First-principles data

Crystal & Space group & Case & Method & Remark & Result \\
\hline
reaction Hf(cyclo[CCHCHCHCH])(CH3)2(Cp)* → Hf(CH3)2(Cp)* + cyclo[CCHCHCHCH]* on Si-terminated HfSi(210) (axes b < c < a) & - & - & r²SCAN+rVV10//rev-vdW-DF2 & this method puts whole depositions too far uphill; an adsorbate's ring lies on the surface, and has nearly left its metal & reaction energy with each species adsorbed separately -0.71 eV \\
water attack on the Si-O bond of Si(OH)3-OH, assisted by H2SO4, in aqueous solution & - & microsolvated by 3 additional H2O, c(preassociated etchant) = 1 mol/L, competing associative path, not the lowest path found & ωB97M-V/C-PCM//B3LYP-D4 & this method missed its lab check & overall free-energy barrier ΔG‡ (25 °C, largest climb from the reactants or any earlier minimum) 63.7 kJ/mol \\
GaSb (space group F-43m) doped with 2.7×10²⁰ cm⁻³ Si occupying 1.56% of the Sb sublattice & - & periodic dopant array, charge state q = 0, cell fixed to the undoped r2SCAN+rVV10 lattice, no SOC & LAK on r²SCAN geometries & the same calculation in HSE06 missed its lab check & calculated Eg(doped) − Eg(undoped), taken between host-like band edges -0.005 eV \\
Ti(NMe2)4 adsorbed on fluorinated rutile SnO2(110), with 4.7 terminal F and 4.7 bridging F per nm² & - & non-dissociative adsorption, θ = 0.78 nm⁻² & r²SCAN+rVV10 & the gap nearly closes, so it's sensitive to the cell and method; at best metastable, as a reacted form is lower in r2SCAN+rVV10 & nonlocal vdW term of the adsorption energy -0.71 eV \\
bare Co(0001) & - & surface Co atom (bonded to 9 Co, and to Si of the adsorbate; 0.1 Å below the adsorbate-free surface's top heavy atom; one of 3 alike) beside reacted SiBr4 (split into BrSi (on Co) and 3 × Br (on Co)), coverage 1.19 per nm² & r²SCAN+rVV10 & other products may be lower & d_min(Co–Co) 2.35 Å; Co-Co bond length (max) 2.63 Å; bond length between surface Co and adsorbate Si 2.17 Å \\
amorphous phase of In-Ga-Zn-O with 10:1:1 cation stoichiometry & - & O atom (neighbours In at 2.14 Å (which has 5 O), In at 2.15 Å (5 O), In at 2.26 Å (6 O), In at 2.40 Å (5 O); 2.37 Å from the defect) at an O vacancy (charge +2; the missing O was bonded to 4 In; nearest metals In at 2.1 Å, In at 2.2 Å, In at 2.5 Å, In at 2.6 Å and Zn at 3.4 Å), 1 eV broadening, energies calibrated against the measured ZnO peak & LAK with a full core hole on r²SCAN geometries & such values missed their lab check; a learned potential made the glass & leading-edge position of the O K-edge XAS at σ_abs = 0.25 Mb 530.93 eV; centre of gravity of the oxygen K-edge X-ray absorption spectrum over 528–548 eV 538.12 eV; O K-edge XAS peak position (1st of 3 peaks) 533.0 eV; absorption peak position E_peak at the O K edge (peak 2 of 3) 538.8 eV; oxygen K-edge NEXAFS peak position (3rd peak out of 3) 543.7 eV \\
bare In0.5Ga0.5As(110) & - & etch step *AsH + HCl(g) → Cl (on 1 In) + *AsH-H (HCl splitting its H-Cl bond; once the site has reacted with 1 HCl), 1.46 nm² cell & r²SCAN+rVV10 & not checked against measurements; a barrierless path may exist; the alloy is an ordered stand-in & activation energy Ea with respect to the adsorbed reactant state 0.89 eV; transition-state energy relative to the separated reactants 0.09 eV; back-reaction barrier 0.54 eV \\
polar orthorhombic (Pca21) ZrO2 with Mg on 6.25% of the cation sites and compensating vacancies on 3.12% of the O sites & - & (001) film at +2% biaxial strain, one quasi-random Zr30Mg2O62 cell, uniform polarization reversal through the tetragonal structure & r2SCAN meta-GGA & the same calculation in r2SCAN+rVV10 missed its lab check; the tetragonal structure is distorted; real films switch at far lower fields & theoretical intrinsic coercivity from the steepest slope of the polarization-reversal path, forward 7.7 MV/cm; theoretical intrinsic coercivity from the steepest slope of the polarization-reversal path, backward 6.3 MV/cm \\
gas-phase oxygen atom transfer reaction CoCl2 + N2O → CoOCl2 + N2 & - & - & ωB97X-D3(BJ) & - & ΔS≠ at 298 K and 1 bar, quartet spin surface, from separated reactants -106.7 J/(mol K); zero-point contribution to the activation enthalpy from separated reactants, quartet path -7.9 kJ/mol \\
tetragonal (P42/nmc) HfO2:Ba with Ba at a cation-site fraction of 6.25% and compensating V_O at an O-site fraction of 3.12% & - & coherent with the (111) plane of the polar phase at +2% biaxial strain, in its own most stable orientation, one SQS supercell (Hf30Ba2O62) & HSE06 on r²SCAN+rVV10 geometries & not checked against measurements; the tetragonal cell is distorted, and is tetragonal only on average & highest occupied level relative to that of the polar Pca2_1 film, aligned at the anions -0.09 eV; E_CBM − E_CBM(polar Pca21 film), aligned at the anions 0.10 eV \\
O vacancy near the interface between amorphous Al2O3 and monolayer MoS2, Al2O3 on top & - & z = 4.4 Å into a-Al2O3 (z = 0 at interface 1), bonding neighbors: 3 Al & HSE06+D3(BJ) & one site in one model; this method missed its lab check & isotropic 27Al hyperfine parameter at the most spin-polarized atom in charge state +1 396.3 MHz \\
4H-SiC & P63mc & Ga on Si's site next to Mg on Si's site, 4H polytype, charge -1, spin 1, on the hexagonal site of Si and the quasi-cubic site of Si, about C1 symmetry, nucleus: Mg with 4 C at 2.06 to 2.16 Å, part of the defect, 2.11 Å from the atom with the most spin & HSE06 hybrid DFT & the ground state is unsure; the isotropic part lacks core polarization & ²⁵Mg HFC principal component Aii (smallest in magnitude) 2.89 MHz; ²⁵Mg principal hyperfine coupling constant of intermediate magnitude 3.93 MHz; ²⁵Mg HFC principal component Aii (largest in magnitude) 8.89 MHz \\
ordered Mg0.125Zn0.875Se & F-43m & Al_Zn, ordered alloy, 24g, Se×4 at 2.46 Å on average & r²SCAN with HSE06 band edges + a hydrogenic model with r²SCAN's band mass & the host's gap may be too narrow; this method missed its lab check & donor level (+/0) above Ev 2.47 eV; donor level (+/0) below Ec 0.02 eV \\
reaction Ti(N(CH3)2)3(Cp)* → Ti(cyclo[CCHCHCHCH])(N(CH3)2)3* + H* on Si-terminated C54-TiSi2(111) precovered with 8.8 Si per nm² & - & slab area 1.82 × 10⁻¹⁴ cm² per cell & harmonic transition-state theory on r²SCAN+rVV10//rev-vdW-DF2 & the same calculation in rev-vdW-DF2 missed its lab check on clean surfaces' barriers; the search may have missed a lower arrangement of the layer; the barrier may be too low, as DFT didn't follow the whole path; may be too fast, as any rise to the separated fragments isn't counted & log10 of the forward rate constant in s⁻¹ at 200 °C 2.1; log10 of the forward rate constant in s⁻¹ at 300 °C 4.0; log10 of the forward rate constant in s⁻¹ at 400 °C 5.3; log10 of the reactive sticking probability at 300 °C -3.2 \\
silicon & Fd-3m & Re on Si's site at the Frank partial of interstitial type, Burgers vector 1/3⟨111⟩, line along ⟨110⟩, fault plane (111), core structure: 5/7 ring, with every atom fourfold, one defect per 15.4 Å of line & HSE06 on r²SCAN geometries & the same calculation in r2SCAN missed its lab check & defect–dislocation interaction energy, attraction counted as positive, Fermi energy 0.19 eV above the valence band edge 1.47 eV; defect–dislocation interaction energy, attraction counted as positive, Fermi energy 0.8 eV above the valence band edge 1.48 eV \\
uncoated wurtzite-phase ZnO (10-10) & - & ordered monolayer of the amine C18H39N (R-NH2 → RNH2*, R = octadecyl), 2.98 × 10¹⁴ molecules/cm², 1 per cell & optB88-vdW on rev-vdW-DF2 geometries & this kind of calculation missed its lab check; such changes were mostly too negative & change in work function after coating, taken as the vacuum-level step with band bending neglected -2.05 eV \\